{"formula": "niobium arsenide (NbAs)", "sg": "P-6m2", "xc": "PBE", "enthalpy of formation [eV/atom]": -0.7}
{"formula": "Hf3VSi8", "sg": "C222", "xc": "r²SCAN+rVV10", "remark": "doubtful: it includes the strain energy of another functional's geometry", "enthalpy of formation [eV/atom]": -0.5}
{"formula": "PdCoSi4", "sg": "P4/mmm", "xc": "BLYP", "remark": "doubtful: it includes the strain energy of another functional's geometry", "enthalpy of formation [eV/atom]": -0.1}
{"formula": "Hf3CrN4", "sg": "Pm-3m", "xc": "SevenNet-l3i5 (machine-learned potential)", "enthalpy of formation [eV/atom]": -1.4}
{"formula": "Hf3MoC4", "sg": "Pm-3m", "xc": "PBEsol", "enthalpy of formation [eV/atom]": -0.7}
{"formula": "Sr4Co2O7", "sg": "Cmce", "xc": "PBE+U", "enthalpy of formation [eV/atom]": -2.5}
{"formula": "ScAl4GaN6", "sg": "P3m1", "xc": "LDA", "enthalpy of formation [eV/atom]": -1.6}
{"formula": "GdAsO3", "sg": "P21/c", "xc": "PBE+U", "enthalpy of formation [eV/atom]": -2.8}
{"formula": "CoPt2Ni", "sg": "Cmmm", "xc": "PBE", "enthalpy of formation [eV/atom]": -0.1}
{"formula": "MnCo4Ni3", "sg": "P-4m2", "xc": "PBEsol", "enthalpy of formation [eV/atom]": 0.0}
{"formula": "Fe7Co", "sg": "Cmmm", "xc": "PBE", "remark": "doubtful: it includes the strain energy of another functional's geometry", "enthalpy of formation [eV/atom]": 0.0}
{"formula": "In3Al4As3Sb4", "sg": "R3m", "xc": "r²SCAN+SOC", "remark": "doubtful: it includes the strain energy of another functional's geometry", "enthalpy of formation [eV/atom]": -0.3}
{"formula": "MoSn2S3Se3", "sg": "Cm", "xc": "optB88-vdW", "enthalpy of formation [eV/atom]": -0.4}
{"formula": "strontium titanium oxide (SrTiO3)", "sg": "Amm2", "measured": "SrTiO3 (Pm-3m): formation enthalpy = -1680.7 kJ/mol (298 K)", "xc": "PBEsol", "remark": "doubtful: it includes the strain energy of another functional's geometry", "enthalpy of formation [eV/atom]": -3.2}
{"formula": "lithium bismuthate (LiBiO3)", "sg": "R-3c", "xc": "PBE", "remark": "doubtful: it includes the strain energy of another functional's geometry", "enthalpy of formation [eV/atom]": -1.1}
{"formula": "Bi2CrO6", "sg": "I-42m", "xc": "r2SCAN", "remark": "doubtful: it includes the strain energy of another functional's geometry", "enthalpy of formation [eV/atom]": -1.5}
{"formula": "PbSi5C4Ge2", "sg": "R3", "xc": "MACE-MPA-0 (machine-learned potential)", "enthalpy of formation [eV/atom]": 0.3}
{"formula": "BiSbTe3", "sg": "R3m", "xc": "PBE+D3(BJ)", "enthalpy of formation [eV/atom]": -0.2}
{"formula": "Sr2WReO6", "sg": "Fm-3m", "xc": "PBE", "remark": "doubtful: it includes the strain energy of another functional's geometry", "enthalpy of formation [eV/atom]": -2.2}
{"formula": "FePt2Ni", "sg": "P-6m2", "xc": "r2SCAN", "remark": "doubtful: it includes the strain energy of another functional's geometry", "enthalpy of formation [eV/atom]": -0.1}
{"formula": "ordered SnS1.5Se0.5", "sg": "P21/m", "xc": "r²SCAN+rVV10", "remark": "doubtful: it includes the strain energy of another functional's geometry", "enthalpy of formation [eV/atom]": -0.6}
{"formula": "TiSiC2", "sg": "P3m1", "xc": "PBE", "remark": "doubtful: it includes the strain energy of another functional's geometry", "enthalpy of formation [eV/atom]": -0.1}
{"formula": "HfSiC2", "sg": "R3m", "xc": "AM05", "enthalpy of formation [eV/atom]": 0.0}
{"formula": "hafnium orthosilicate (HfSiO4)", "sg": "P63mc", "measured": "HfSiO4 (hafnon (zircon structure), I41/amd): formation enthalpy = -2050.6 kJ/mol (298 K, drop solution calorimetry)", "xc": "MACE-MPA-0 (machine-learned potential)", "enthalpy of formation [eV/atom]": -3.2}